Computed values

r²SCAN with HSE06 band edges run on double perovskite Ba2YSbO6 (space group Fm-3m), Sb vacancy, in the growth that favours it most finished: defect formation energy of the +3 charge state for E_F at the valence band edge = 2.82 eV, defect formation energy of the +2 charge state for E_F at the valence band edge = 4.10 eV, defect formation energy of the 0 charge state for E_F at the valence band edge = 7.28 eV, defect formation energy of the -1 charge state for E_F at the valence band edge = 8.91 eV
r²SCAN with HSE06 band edges run on monoclinic strontium gallate (space group #14), Ga-on-Sr antisite (Ga_Sr), site 4e, (x, y, z) = (0.22, 0.61, 0.23), μ limit with the lowest defect E_form finished: defect formation energy of the +1 charge state for E_F at the valence band edge = -0.42 eV
r²SCAN with HSE06 band edges run on hexagonal Ba3 C3 Ir1 N3 (space group #176), N vacancy (V_N), at the defect's most favorable μ limit finished: defect formation energy of the +1 charge state for E_F at the valence band edge = 0.75 eV
r²SCAN with HSE06 band edges run on orthorhombic Ba2 Ga1 In1 O5 (space group #74), Ga-on-In antisite (Ga_In), at the defect's most favorable μ limit finished: defect formation energy of the +1 charge state for E_F at the valence band edge = 0.49 eV
r²SCAN+rVV10 with HSE06 band edges run on tetragonal Bi3 O2 S3 (space group #139), Cl-for-O substitution (Cl_O), at the defect's most favorable μ limit (remark: further charges may be stable) finished: defect formation energy of the +1 charge state for E_F at the valence band edge = 1.25 eV
r²SCAN with HSE06 band edges run on monoclinic Ba2 F4 O3 W1 (space group #9), La-for-Ba substitution (La_Ba), lattice site 4a (0 0.12 0), growth environment most favourable for its incorporation (remark: further charges may be stable) finished: defect formation energy of the +1 charge state for E_F at the valence band edge = -3.73 eV, defect formation energy of the 0 charge state for E_F at the valence band edge = 0.56 eV
r²SCAN with HSE06 band edges run on tetragonal O4 Sn2 Ti1 (space group #135), Pm-for-Sn substitution (Pm_Sn), at the defect's most favorable μ limit (remark: further charges may be stable) finished: defect formation energy of the +1 charge state for E_F at the valence band edge = 0.35 eV
r²SCAN with HSE06 band edges run on orthorhombic Cu1 La3 O2 S3 (space group #62), F-for-S substitution (F_S), 4c position, (x, y, z) = (0.09, 0.25, 0.43), growth chemical potentials minimizing the defect's E_form (remark: further charges may be stable) finished: defect formation energy of the +1 charge state for E_F at the valence band edge = 0.30 eV
r²SCAN+rVV10 with HSE06 band edges run on C15H15NO8 (space group P-1), Cl on O's site, site 2i at 0.24 0.18 0.46, in equilibrium with the phases into which the crystal would decompose finished: defect formation energy of the +1 charge state for E_F at the valence band edge = 0.16 eV
r²SCAN with HSE06 band edges run on orthorhombic Hg1 Mg3 O4 (space group #65), interstitial Mg (Mg_i), in equilibrium with the host's decomposition products finished: defect formation energy of the +2 charge state for E_F at the valence band edge = 2.72 eV, defect formation energy of the 0 charge state for E_F at the valence band edge = 5.87 eV
r²SCAN with HSE06 band edges run on orthorhombic Al1 N2 Sc1 (space group #26), O-for-N substitution (O_N), 2b position, fractional coordinates 0.5, 0.36, 0.1, optimal growth conditions for forming the defect finished: defect formation energy of the 0 charge state for E_F at the valence band edge = 1.07 eV
r²SCAN with HSE06 band edges run on monoclinic strontium metavanadate (space group #12), Cr-for-vanadium substitution (Cr_V), at the defect's most favorable μ limit (remark: The perfect crystal gains by a distortion that a defect or a carrier set off in another calculation, so it is probably unstable at 0 K, and these numbers are for the undistorted form) finished: defect formation energy of the +1 charge state for E_F at the valence band edge = -0.53 eV, defect formation energy of the 0 charge state for E_F at the valence band edge = 1.50 eV, defect formation energy of the -1 charge state for E_F at the valence band edge = 4.38 eV
r²SCAN with HSE06 band edges run on Sc11Nb3O24 (space group P1), Nb vacancy, site 1a at 0.39 0.68 0.84, in the growth that favours it most finished: defect formation energy of the +3 charge state for E_F at the valence band edge = 3.01 eV, defect formation energy of the +2 charge state for E_F at the valence band edge = 4.29 eV, defect formation energy of the 0 charge state for E_F at the valence band edge = 6.76 eV, defect formation energy of the -1 charge state for E_F at the valence band edge = 8.43 eV
r²SCAN with HSE06 band edges run on tetragonal Ba3 N2 O1 Zn1 (space group #123), F-for-O substitution (F_O), at the defect's most favorable μ limit (remark: further charges may be stable) finished: defect formation energy of the +1 charge state for E_F at the valence band edge = -0.90 eV, defect formation energy of the 0 charge state for E_F at the valence band edge = 0.39 eV
r²SCAN+rVV10 with HSE06 band edges run on tetragonal bismuth pentafluoride (space group #87), W-for-Bi substitution (W_Bi), in equilibrium with the host's decomposition products (remark: further charges may be stable) finished: defect formation energy of the +1 charge state for E_F at the valence band edge = -1.39 eV
r²SCAN with HSE06 band edges run on orthorhombic B1 Co1 Mg1 O4 (space group #62), Li-for-Mg substitution (Li_Mg), at the defect's most favorable μ limit finished: defect formation energy of the 0 charge state for E_F at the valence band edge = 1.19 eV